DFT results

Crystal	Symmetry	Case	Functional	Remark	Result
gaseous ReO2(OH)	-	name: hydroxodioxorhenium	binary-encounter-Bethe (BEB) theory on Hartree-Fock orbitals with an ωB97M-V threshold	not checked against measurements; Hartree-Fock's electronic state may differ from DFT's	⟨σ_ion v⟩ for Maxwellian electrons at kT_e = 2 eV 1.4e-16 m³/s; ⟨σ_ion v⟩ for Maxwellian electrons at kT_e = 3 eV 1.1e-15 m³/s; ⟨σ_ion v⟩ for Maxwellian electrons at kT_e = 5 eV 8.1e-15 m³/s; ⟨σ_ion v⟩ for Maxwellian electrons at kT_e = 10 eV 4.7e-14 m³/s
Cu2O(100) slab with 5.6 bridge-bonded OH per nm² (native Cu oxide model)	-	reaction Ru(EtCp)2 → C14H17Ru* + H* (by C-H scission; Ru(EtCp)2 = bis(ethylcyclopentadienyl)ruthenium) at a full inhibitor layer of butylphosphonic acid (bound by BuPO3H2 + OH* → PC4H10O3* + H2O; 5.6 per nm²), less one molecule per cell,, 1.43 nm² supercell, gas pressure 10 Pa	transition-state theory on optB88-vdW//r2SCAN+rVV10	not checked against measurements; a surface atom is drawn up, over an unknown barrier; from a constrained structure, not a true saddle; the final products' energy is unknown; the reference layer relaxed to a lower form; with estimated vibrations	common logarithm of the net per-site reaction rate in s⁻¹ at 150 °C, competition from other reactions ignored -30.2; common logarithm of the net per-site reaction rate in s⁻¹ at 250 °C, competition from other reactions ignored -24.5; common logarithm of the net per-site reaction rate in s⁻¹ at 350 °C, competition from other reactions ignored -20.6
Ge4Se3S	P-1	B replacing Ge, chemically ordered alloy, 2i position bonded to 3 selenium atoms at 2.55 Å on average, referenced to the pure elemental phases	HSE06 hybrid DFT	not checked against measurements	formation energy with the Fermi level at midgap 1.34 eV; favoured charge state with the Fermi energy at the middle of the band gap 1 e; formation energy E_f of the defect with charge +1 for a Fermi level at the top of the valence band 0.60 eV; formation energy E_f of the defect with charge -1 for a Fermi level at the top of the valence band 2.71 eV
Si(100)-(2×1), with one OH and one H on each dimer, and every OH on the same side of the row	-	reaction O-H* + SiH2Cl2 → O-SiH2Cl* + HCl (first ligand exchange), 1.18 nm² cell	r2SCAN+rVV10	-	change in the supercell dipole moment along the outward surface normal from the pre-reaction surface to the TS -0.51 e Å; TS partial charge on the reacting O atom (Hirshfeld partitioning) -0.18 e; TS partial charge on the reacting H atom (Hirshfeld partitioning) 0.13 e; TS partial charge on the reacting Si atom (Hirshfeld partitioning) 0.36 e; TS partial charge on the reacting Cl atom (Hirshfeld partitioning) -0.19 e; change in slab dipole per cell along the outward normal from before to after the step, once any volatile product has left -0.04 e Å
In-Ga-Zn oxide (amorphous, 5:1:6 metal atomic ratio)	-	Ga atom (neighbours O at 1.85, 1.86 and 1.87 Å; H at 1.63 Å; nearest metal In at 3.02 Å; 1.63 Å from the defect) at an O vacancy holding one H (charge +1; as H on metal; the missing O was bonded to 1 In, 1 Ga and 1 Zn; nearest metals Zn at 1.8 Å, Ga at 2.0 Å, In at 2.7 Å, Zn at 3.3 Å and Zn at 3.4 Å)	r2SCAN ΔSCF	not checked against measurements; a learned potential made the glass; without the cell's charged background, about 0.2 eV higher per unit of positive charge	Ga 2p XPS binding energy shift vs. the mean over Ga atoms in the defect-free film 0.15 eV
gas-phase ion-pair formation e⁻ + RhCp(CO)(PH3) → Rh(CO)(PH3)⁺ + Cp⁻ + e⁻	-	-	PBE0-D3(BJ)//ωB97X-D3(BJ)	not checked against measurements; a ground state's spin is unsure	thermodynamic threshold (T = 0 K) 8.79 eV
transition state of the gas-phase ligand exchange Ru(CH3)Cp(CO)2 + AlH3 → RuH(CH3)(CO)2 + AlH2Cp	-	2-step reaction in the singlet state, step 1	ωB97X-D3(BJ)	-	Al–C distance (bond formed in the reaction) 2.31 Å; Mayer bond order for the aluminum–carbon bond established in the course of the reaction 0.41
Ag	Fm-3m	Os replacing Ag at the coherent twin interface with (111) twin plane	PBEsol on r2SCAN geometries	not checked against measurements; this method finds another magnetic state	segregation energy at the site closest to the fault plane (negative = bound) 0.064 eV; minimum segregation energy among sites near the fault, negative if attractive 0.033 eV
bare monoclinic HfO2(-111)	-	surface Hf atom (bonded to 6 O, and to N of the adsorbate; 0.8 Å below the adsorbate-free surface's top heavy atom) beside intact adsorbed SiMe3(NMe2), coverage 0.76 per nm²	HSE06 ΔSCF on r2SCAN+rVV10 geometries	its lab check passed, but had no case like this; less sure for a transition metal in a compound	ΔEB(Hf 4f7/2) relative to the substrate line -0.10 eV
MgCl2 (10-14)	-	reaction Mg* + 2 Cl* + 2 NH3(g) → Mg vacancy + Mg(NH2)2(g) + 2 HCl(g) at a top Mg atom (originally bonded to 5 Cl), 1.56 nm² surface cell	RPBE//r2SCAN+rVV10	r2SCAN+rVV10 missed its lab check on which materials etch	total reaction energy per atom removed 4.96 eV
F occupying the oxygen site in underdense a-InGaZnO4 (ρ = 5.53 g cm⁻³)	-	fourfold O site in the pristine host, with Zn at 1.98 Å and In at 2.15, 2.40 and 2.40 Å	HISS	a learned potential made the glass; not checked against measurements; one site in one model	O-vacancy filling reaction energy vs. ½F2 (q_empty = 0, q_filled = +1, EF at CBM, favorable below zero) -4.17 eV; O-vacancy filling reaction energy vs. ½F2 (q_empty = +2, q_filled = +1, EF at CBM, favorable below zero) -4.76 eV
amorphous WO3, OH coverage 4.1 nm⁻² (native WOx model)	-	reaction O-[C3H9Si]* + Hf(NMe2)4 → O-Hf(NMe2)3* + [C3H9Si]NMe2 (Hf(NMe2)4 = tetrakis(dimethylamido)hafnium) at a full inhibitor layer of (dimethylamino)trimethylsilane (bound by SiMe3(NMe2) + H* → SiC3H9* + C2H7N; 2.7 per nm²), 1.46 nm² supercell	rev-vdW-DF2//r2SCAN+rVV10	not checked against measurements; a surface atom is drawn up, over an unknown barrier; one patch of a glass that a learned potential made	ΔEr for forming the adsorbed products from the non-interacting reactants 0.49 eV; energy of the separated products relative to the separated reactants 0.50 eV
GaP	F-43m	tensile axis ∥ [111], all other σij = 0	r2SCAN meta-GGA	-	Cauchy stress at 1% tensile strain 1.68 GPa; Cauchy stress at 2.5% tensile strain 4.14 GPa; Cauchy stress at 5% tensile strain 7.94 GPa; Cauchy stress at 7.5% tensile strain 11.2 GPa; Cauchy stress at 10% tensile strain 13.9 GPa; Cauchy stress at 12.5% tensile strain 15.6 GPa
HCOOH* dissociation into HCO* and OH* on F-precovered Mo(110) (10.7 F/nm²)	-	surface cell area 1.12 nm²	harmonic transition-state theory on RPBE//rev-vdW-DF2	the layer has a lower arrangement that the search missed; the barrier may be too high, as the path starts above the reactants' lowest state; the layer rearranges into a higher form than its reference, and a lower one may exist; any barrier to entering the layer is left out	base-10 logarithm of the reaction probability per incident gas molecule at 300 °C, if not blocked by the layer -7.5
CH3C(O)NCH2 adsorbed on Ru(0001)	-	-	RPBE//rev-vdW-DF2	the same calculation in rev-vdW-DF2 missed its lab check on binding energies	Gibbs adsorption energy within the harmonic approximation at 200 °C and 10 Pa -0.06 eV; Gibbs adsorption energy within the harmonic approximation at 300 °C and 10 Pa 0.25 eV; Gibbs adsorption energy within the harmonic approximation at 400 °C and 10 Pa 0.54 eV
RhCl3* + AlCl2* → AlCl3* + RhCl2* on RhAl(110) (Al/Rh termination)	-	-	rev-vdW-DF2	this method puts whole depositions too far uphill	reaction energy for separately adsorbed reactants and products -0.77 eV